Calculated properties

diffusion of the interstitial H in bulk L12 Al3Sc by DFT (PBEsol) (remark: not checked against measurements) → migration barrier 0.20 eV
gaseous MoHCl4⁻, triplet, anion of: tetrachlorohydridomolybdenum by ωB97M-V//ωB97X-D3(BJ) (remark: the singlet is spin-contaminated, so the true gap is probably about twice this) → electronic energy of the singlet relative to the triplet 0.36 eV
amorphous SiO2 with 4.1 Si-CH3 per nm², C atom (in a molecule with no bond to the surface; bonded to 3 H and C; one of 3 alike) of intact adsorbed GaEt3, coverage 0.69 per nm² by r2SCAN ΔSCF on r2SCAN+rVV10 geometries (remark: not checked against measurements; one small patch, and a learned potential made the glass) → core-level C 1s binding-energy shift (relative to C bonded to 3 H and C in gaseous GaEt3) -1.18 eV, initial-state part of the C 1s shift (relative to C bonded to 3 H and C in gaseous GaEt3) -0.49 eV, final-state (screening) part of the C 1s shift (relative to C bonded to 3 H and C in gaseous GaEt3) -0.69 eV
amorphous Si3N4 with 4.3 NH2 and 4.3 NH per nm², reaction N-H* + Ru(cymene)(chd) → N-Ru(chd)(cymene·H)* (Ru(cymene)(chd) = (1,3-cyclohexadiene)(p-cymene)ruthenium), 1.16 nm² cell by r2SCAN+rVV10 (remark: this method missed its lab check on barriers; a lower path may exist; crowded by its periodic images; its edge-sharing tetrahedra may be unusually reactive; one patch of a glass that a learned potential made; the saddle may be that of another motion; the slab has a lower form) → activation barrier (from the adsorbed state) 1.76 eV, transition-state energy (relative to the separated reactants) 0.73 eV
AlClF2 adsorbed on NiAl(110) exposing both Al and Ni atoms by detailed balance with unit sticking on rev-vdW-DF2 (remark: this method missed its lab check on binding energies) → log10 of the desorption rate constant in s⁻¹ (200 °C) -2.2, log10 of the desorption rate constant in s⁻¹ (300 °C) 1.1, log10 of the desorption rate constant in s⁻¹ (400 °C) 3.4
the gas-phase dissociative ionization e⁻ + GeF2I2 → GeFI2 + F⁺ + 2 e⁻ by B2GP-PLYP-D3(BJ)//ωB97X-D3(BJ) (remark: not checked against measurements) → thermochemical threshold energy at 0 K 22.30 eV
layered hexagonal (held flat) Al0.67Sc0.33N with B on 2.08% of the cation sites, stress-free, one quasi-random Al31Sc16BN48 cell by r2SCAN+rVV10 → mean Bader charge of Al 2.51 e, mean Bader charge of Sc 1.88 e, mean Bader charge of B 2.21 e, mean Bader charge of N -2.29 e
tetragonal dihafnium silicide in I4/mcm, No. 140, 0.2 atomic percent excess hafnium by RPBE + transition-state theory with r2SCAN vibrations (remark: the same calculation in r2SCAN missed its lab check on diffusion in compounds; a lower path may exist) → Arrhenius activation energy at 300 °C of the net-transport (not tracer) diffusivity of whole formula units (in the basal plane) 6.06 eV, log10 of the net-transport (not tracer) diffusivity of whole formula units in cm²/s at 100 °C (in the basal plane) -82.1, log10 of the net-transport (not tracer) diffusivity of whole formula units in cm²/s at 300 °C (in the basal plane) -53.5, log10 of the net-transport (not tracer) diffusivity of whole formula units in cm²/s at 400 °C (in the basal plane) -45.6
single Mo adatom on W(110) with 0.25 ML Mn substituted into the top layer by DFT (PBEsol) (remark: the added element's arrangement is assumed) → distance to the nearest W atom (at the easiest hop's saddle) 2.34 Å, height above the clean surface's outermost atom (at the easiest hop's saddle) 1.86 Å, Bader charge (at the easiest hop's saddle) -0.05 e, magnitude of its Hirshfeld spin moment (at the easiest hop's saddle) 0.00 μB
the gas-phase dissociative electron attachment e⁻ + WCl5(NEtMe) → WCl5 + NEtMe⁻ by B2GP-PLYP-D3(BJ)//ωB97X-D3(BJ) (remark: not checked against measurements) → thermochemical threshold energy at 0 K 1.99 eV
a-In–Ga–Zn–O with cation ratio In:Ga:Zn = 1:4:1, In atom (bonded to 6 O; 2.58 Å from the defect) at an O vacancy holding two H (charge +2; as one H on metal and a hydroxyl; the missing O was bonded to 1 In and 2 Ga; nearest metals Ga at 1.6 Å, Ga at 2.0 Å, In at 2.6 Å, Ga at 3.2 Å and Ga at 3.3 Å) by HSE06 on r2SCAN geometries (remark: such values missed their lab check, which had only other elements; a learned potential made the glass) → quadrupole coupling C_Q of ¹¹⁵In 241 MHz
substrate-free HfO2 film 6 cation layers thick, cut parallel to the (-111) plane of the monoclinic P21/c crystal, 2×1 lateral cell, bare surfaces by r2SCAN+rVV10 (remark: not checked against measurements) → mean bond length of O bound to 2 cations (at the surface) 1.97 Å, mean Bader charge of O bound to 2 cations (at the surface) -1.21 e, mean bond length of O bound to 3 cations (at the surface) 2.13 Å, mean Bader charge of O bound to 3 cations (at the surface) -1.33 e, mean bond length of O bound to 4 cations (at the surface) 2.18 Å, mean Bader charge of O bound to 4 cations (at the surface) -1.35 e
orthorhombic (Pca2_1) ZrO2(111) ferroelectric capacitor with Ti(0001) electrodes at zero bias, 6 cation planes thick, hcp Ti strained to fit the film, single domain, polarization counted from cubic fluorite by LDA on r2SCAN+rVV10 geometries (remark: the same calculation in HSE06 missed its lab check; the electrode is strained by up to 7.4%; an electrode reconstructed; an interface reacted) → electron barrier (interface that the polarization points away from) 0.72 eV, electron barrier (interface that the polarization points toward) 0.79 eV, hole barrier (interface that the polarization points away from) 3.05 eV, hole barrier (interface that the polarization points toward) 2.97 eV
dissociative electron capture by gaseous SOCl2 to give SOCl⁻ and atomic chlorine by r2SCAN-D4//ωB97X-D3(BJ) (remark: not checked against measurements; a ground state's spin is unsure) → thermochemical threshold energy at 0 K 0.45 eV
SiFI3 adsorbed on Ru/Si-terminated CsCl-type RuSi(110) by rev-vdW-DF2 (remark: some starts fell apart, so it may be short-lived) → shortest bond from adsorbate I to surface Ru 2.81 Å, F-Si bond length within the adsorbate 1.60 Å, longest Si-I bond length within the adsorbate 2.52 Å
gaseous GeMe3(NEt2), name: (diethylamino)trimethylgermane by binary-encounter-Bethe (BEB) theory on Hartree-Fock orbitals with an ωB97M-V threshold (remark: not checked against measurements) → total electron-impact ionization cross section at 8 eV 0.0964 Å², total electron-impact ionization cross section at 10 eV 0.528 Å², total electron-impact ionization cross section at 12 eV 1.09 Å², total electron-impact ionization cross section at 15 eV 2.96 Å², total electron-impact ionization cross section at 20 eV 8.61 Å², total electron-impact ionization cross section at 30 eV 16.9 Å²
ZrO2:(In,Ta) in the polar Pca2₁ phase, on 6.25% and 6.25% of cation sites respectively, fully relaxed, single Zr28In2Ta2O64 SQS by r2SCAN+rVV10 → effective coordination number of In 6.5, mean bond length of In 2.195 Å, effective coordination number of Zr 6.7, mean bond length of Zr 2.145 Å, effective coordination number of Ta 6.6, mean bond length of Ta 2.044 Å
Cl-doped amorphous In-Ga-O (one Cl_O, In:Ga = 2:1), mean across sites, E_F at CBM, reservoirs ½Cl2 and ½O2 by HSE06 (relaxed in HSE06) (remark: a learned potential made the glass; not checked against measurements; some sites trap no further electrons) → formation energy (charge +1) 2.00 eV
pair of neutral B and Cl atoms in vacuum, lowest state found, head-on (180° c.m. scattering), c.m. energies by scalar-relativistic CCSD(T) (remark: not checked against measurements) → distance of closest approach (at 1000 eV) 0.2895 Å, distance of closest approach (at 3000 eV) 0.1617 Å
TiN(100) (clean surface), reaction hexyne → C6H10* (in which its C bonds to the surface's N; hexyne = 3-hexyne), supercell area of 1.16 nm² by rev-vdW-DF2//r2SCAN+rVV10 (remark: r2SCAN+rVV10 missed its lab check on barriers) → activation barrier (from the adsorbed state) 0.82 eV, transition-state energy (relative to the separated reactants) 0.07 eV
PdTeI in P42/mmc, r2SCAN structure by HSE06 + Boltzmann transport with a constant mean free path (remark: the same calculation in r2SCAN missed its lab check; without dispersion, so weakly bound layers or chains may lie too far apart; so anisotropic that a polycrystal's value can lie far from the mean; numerically unsure, as it hardly conducts in one direction) → apparent carrier density from the size of the mean Hall coefficient at 295 K 0.0441 ×10²² cm⁻³
InGaZnO4 (amorphous, low density, 5.53 g/cm³), O atom (bonded to 1 In, 1 Ga and 1 Zn at 1.85 to 2.13 Å), melt-quench model no. 1, without defects by r2SCAN meta-GGA (remark: such values missed their lab check; a learned potential made the glass) → quadrupole coupling C_Q of ¹⁷O 4.62 MHz, field-gradient asymmetry η 0.34
gaseous Co(allyl)(CO)3, name: (allyl)tricarbonylcobalt by ωB97M-V//ωB97X-D3(BJ) (remark: not checked against measurements; spin-contaminated) → anion vertical detachment energy (the anion is rearranged) 1.98 eV
Ge dangling bond (backed by two O and one Ge) with added H near the interface of GeO2 on Ge(001) (model 2), d_int = 1.2 Å (in a-GeO2, from interface #1) by r2SCAN meta-GGA (remark: one site in one model; this method missed its lab check) → Ge-H bond length (charge state 0) 1.525 Å, harmonic Ge-H stretch wavenumber (charge state 0) 2135 cm-1, anharmonic Ge-H stretch wavenumber (charge state 0) 2068 cm-1, harmonic Ge-D stretch wavenumber (charge state 0) 1521 cm-1, anharmonic Ge-D stretch wavenumber (charge state 0) 1487 cm-1
the reaction SiCl2N(CH3)2* → N(CH3)2* + SiCl2* on Si-terminated MnP-type RhSi(011) (axes b < a < c) by harmonic transition-state theory on optB88-vdW//rev-vdW-DF2 (remark: the same calculation in rev-vdW-DF2 missed its lab check on barriers) → log10 of the forward rate constant in s⁻¹ (200 °C) 9.1, log10 of the forward rate constant in s⁻¹ (300 °C) 9.8, log10 of the forward rate constant in s⁻¹ (400 °C) 10.3, log10 of the backward rate constant in s⁻¹ (300 °C, per site at unit coverages) 9.4
aqueous-phase ligand exchange [Cu(H2O)6]²⁺ + SO4²⁻ → [Cu(SO4)(H2O)5] + H2O, ligand, in any protonation state: sulfate by ωB97M-V/SMD//B3LYP-D4 with no outer waters (remark: this method missed its lab check; the method's mean absolute error on like measurements is 8.1 log units) → log10 of the binding constant at 25 °C 11.7, standard Gibbs energy of reaction at 25 °C -66.9 kJ/mol
a-In–Ga–Zn–O with cation ratio In:Ga:Zn = 1:1:2, O atom (bonded to 1 Ga and 3 Zn; 2.91 Å from the defect) at interstitial H (charge -1; as H on metal; nearest metals Zn at 1.7 Å, In at 1.9 Å, Zn at 2.3 Å, Zn at 2.9 Å and Ga at 3.1 Å) by LAK on r2SCAN geometries (remark: such values missed their lab check; a learned potential made the glass; usually not the lowest form at this charge; includes a lasting rearrangement of the glass; the sign means little, as η is near 1) → quadrupole coupling C_Q of ¹⁷O -1.13 MHz
the aqueous cleavage of the Ge-Si bond of GeH(SiH3)F-SiH3 (a cluster model of SiGe) by water, 3 further explicit waters, in pure water, associative path by r2SCAN-D4/SMD//B3LYP-D4 (remark: this method missed its lab check; ωB97M-V's barriers for Ge and SiGe are far above those from measured etch rates) → Gibbs energy barrier at 25 °C (largest rise from the reactants or any minimum reached first) 150.4 kJ/mol, log10 of the Eyring rate per bond in s⁻¹ (25 °C, in pure water) -13.6
C on S's site in free-standing monolayer 2H-MoS2 by HSE06 hybrid DFT (remark: a lower bound, as the guest's own compounds aren't counted; not checked against measurements) → formation energy when neutral (Mo-rich, with C from graphite) 2.53 eV, formation energy when neutral (S-rich, with C from graphite) 3.99 eV
H2S on AlN(10-10) with each top-layer Al capped by one F and each top-layer N by one H, molecularly adsorbed at 1.08 per nm² by r2SCAN+rVV10 → net Bader charge on the adsorbate 0.05 e, vacuum level shift on adsorption -0.21 eV
the reaction SiI3N(C(CH3)(NCH3))(CH3)* → Me-amd* + SiI3* on Si-terminated IrSi(011) (axes b < a < c), Me-amd: N,N'-dimethylacetamidinate by harmonic transition-state theory on RPBE//rev-vdW-DF2 (remark: the path may rise further; a lower path, on which other bonds change too, may exist; only an estimate, as no saddle converged; further bonds break past the saddle) → log10 of the backward rate constant in s⁻¹ (300 °C, per site at unit coverages) -13.9, log10 of the reaction probability per collision from the gas (300 °C) -19.5
a-In–Ga–Zn–O with cation ratio In:Ga:Zn = 4:2:3, In atom (bonded to 6 O at 2.09 to 2.29 Å), melt-quench model no. 5, without defects by r2SCAN with semicore states (remark: such values missed their lab check, which had only other elements; a learned potential made the glass; the sign means little, as η is near 1) → quadrupole coupling C_Q of ¹¹⁵In 197 MHz